Computed values

Q: What does HSE06 with spin–orbit coupling give for Al0.0625Ga0.9375P0.1875Sb0.8125/Hg0.0625Cd0.5625Mg0.375Se on AlP0.125Sb0.875(110)?
A: The VBO (Al0.0625Ga0.9375P0.1875Sb0.8125 − Hg0.0625Cd0.5625Mg0.375Se) is 1.645 eV, the theoretical bandgap of Al0.0625Ga0.9375P0.1875Sb0.8125 is 0.520 eV and the theoretical bandgap of Hg0.0625Cd0.5625Mg0.375Se is 1.889 eV.

Task: estimate the a dielectric-dependent hybrid with spin–orbit coupling result for β-AlIn0.25Ga0.75O3/β-Al0.25Ga1.75O3 on β-Al0.25Ga1.75O3(010) (remark: this method failed a lab check: barrier for holes).
Answer: VBO (β-AlIn0.25Ga0.75O3 − β-Al0.25Ga1.75O3) -0.128 eV

Task: estimate the a dielectric-dependent hybrid with spin–orbit coupling result for Sr0.5Pb0.5TiO3/KNbO3 on Sr0.5Pb0.5TiO3(001).
Answer: VBO (Sr0.5Pb0.5TiO3 − KNbO3) 1.022 eV, theoretical bandgap of Sr0.5Pb0.5TiO3 2.560 eV and theoretical bandgap of KNbO3 2.966 eV

Task: estimate the a dielectric-dependent hybrid with spin–orbit coupling result for the interface of Sr0.5Pb0.5SnO3 with PbHf0.25Ti0.75O3, coherently strained to (001)-oriented PbHf0.25Ti0.75O3.
Answer: VBO (Sr0.5Pb0.5SnO3 − PbHf0.25Ti0.75O3) -0.354 eV, theoretical bandgap of Sr0.5Pb0.5SnO3 3.378 eV and theoretical bandgap of PbHf0.25Ti0.75O3 2.509 eV

Task: estimate the a dielectric-dependent hybrid with spin–orbit coupling result for PbSnO3/Sr0.5Pb0.5SnO3 on Sr0.5Pb0.5SnO3(001).
Answer: VBO (PbSnO3 − Sr0.5Pb0.5SnO3) 0.150 eV, theoretical bandgap of PbSnO3 3.000 eV and theoretical bandgap of Sr0.5Pb0.5SnO3 3.290 eV

Q: What does a dielectric-dependent hybrid with spin–orbit coupling give for the interface of K0.5Ag0.5TaO3 with K0.5Na0.5Ta0.25Nb0.75O3, coherently strained to (001)-oriented PbSn0.5Ti0.5O3?
A: The VBO (K0.5Ag0.5TaO3 − K0.5Na0.5Ta0.25Nb0.75O3) is 0.086 eV, the theoretical bandgap of K0.5Ag0.5TaO3 is 3.566 eV and the theoretical bandgap of K0.5Na0.5Ta0.25Nb0.75O3 is 3.066 eV.

Task: estimate the a dielectric-dependent hybrid with spin–orbit coupling result for the interface of LaAl0.5In0.5O3 with Ba0.5Pb0.5Sn0.25Ti0.75O3, coherently strained to (001)-oriented SrTiO3.
Answer: VBO (LaAl0.5In0.5O3 − Ba0.5Pb0.5Sn0.25Ti0.75O3) -0.987 eV, theoretical bandgap of LaAl0.5In0.5O3 6.431 eV and theoretical bandgap of Ba0.5Pb0.5Sn0.25Ti0.75O3 2.734 eV

Q: What does a dielectric-dependent hybrid with spin–orbit coupling give for KNbO3/SrZr0.25Ti0.75O3 on KNbO3(001)?
A: The VBO (KNbO3 − SrZr0.25Ti0.75O3) is 0.074 eV, the theoretical bandgap of KNbO3 is 2.889 eV and the theoretical bandgap of SrZr0.25Ti0.75O3 is 3.669 eV.

Task: estimate the a dielectric-dependent hybrid with spin–orbit coupling result for the interface of AgSbO3 with K0.5Ag0.5SbO3, coherently strained to (001)-oriented AgSbO3.
Answer: VBO (AgSbO3 − K0.5Ag0.5SbO3) 0.171 eV, theoretical bandgap of AgSbO3 1.001 eV and theoretical bandgap of K0.5Ag0.5SbO3 1.174 eV

Task: estimate the a dielectric-dependent hybrid with spin–orbit coupling result for the interface of AgTa0.25Nb0.75O3 with Ba0.5Ca0.5Sn0.25Ge0.75O3, coherently strained to (001)-oriented AgTa0.25Nb0.75O3.
Answer: VBO (AgTa0.25Nb0.75O3 − Ba0.5Ca0.5Sn0.25Ge0.75O3) 0.794 eV, theoretical bandgap of AgTa0.25Nb0.75O3 2.465 eV and theoretical bandgap of Ba0.5Ca0.5Sn0.25Ge0.75O3 2.837 eV

Q: What does a dielectric-dependent hybrid with spin–orbit coupling give for β-Al0.25In0.25Ga1.5O3/β-Al1.25Ga0.75O3 on β-Ga2O3(010) (remark: this method failed a lab check: barrier for holes)?
A: The VBO (β-Al0.25In0.25Ga1.5O3 − β-Al1.25Ga0.75O3) is 0.054 eV.

Task: estimate the a dielectric-dependent hybrid with spin–orbit coupling result for LaScO3/SrHf0.5Ti0.5O3 on PrScO3(001).
Answer: VBO (LaScO3 − SrHf0.5Ti0.5O3) 0.106 eV, theoretical bandgap of LaScO3 6.182 eV and theoretical bandgap of SrHf0.5Ti0.5O3 4.620 eV